DFT results

A Ga atom (neighbours O at 1.83, 1.89, 1.97, 1.99 and 2.02 Å; nearest metal Ga at 2.81 Å; 6.76 Å from the defect) at an O vacancy holding one H (charge 0; as H on metal; the missing O was bonded to 2 Ga and 1 Zn; nearest metals Zn at 1.8 Å, Ga at 2.0 Å, Ga at 2.8 Å, Ga at 3.7 Å and Ga at 4.0 Å) in low-density amorphous InGaZnO4 (5.24 g/cm³) was studied in HSE06 on r2SCAN geometries (remark: a learned potential made the glass; this form is never the stable one in HSE06), where its net s spin on the atom (in its PAW sphere) equals 0.003 electrons, its net p spin on the atom (in its PAW sphere) equals 0.001 electrons and its net d spin on the atom (in its PAW sphere) equals 0.001 electrons.